When a trirutile MgBi₂O₆(001) slab (19.6 Å thick layer) is calculated with HISS+SOC, the calculated direct band gap is 2.403 eV. Measurements on bulk MgBi2O6 (P42/mnm) find an optical gap of 1.8 eV (diffuse reflectance). We ran optB88-vdW on a neutral silicon-on-palladium antisite (5-fold site) in Sr₂Pd₃AlSi₄ (P4̄m2, No. 115) (30-atom supercell) and found that its density of electronic states g(E) within roughly 0.4 eV on either side of the Fermi level is 0.346 states/eV per atom. We ran r2SCAN on In substituting for Mg in Mg4CuGa (I422) (1 in 16) and found that its length of lattice vector a is 6.658 Å, its unit cell dimension c is 5.118 Å, its mean distance between the dopant and its 15 nearest neighbours is 3.204 Å and its relative change in volume per atom is 0.183 %. When an Ir₃Co₄(112̄0) slab (R3m, No. 160) (6.6 Å thick layer) is calculated with r2SCAN, the calculated Eg is 0.0 eV.